formula; symmetry; method; stiffness coefficient c44 [GPa]; stiffness coefficient c55 [GPa]; stiffness coefficient c66 [GPa]; stiffness coefficient c15 [GPa]; stiffness coefficient c25 [GPa]; stiffness coefficient c35 [GPa]
C5Ca4Ni2Rh; C2/m, No. 12; r2SCAN; 29.0; 73.4; 9.0; -20.0; -1.2; -16.3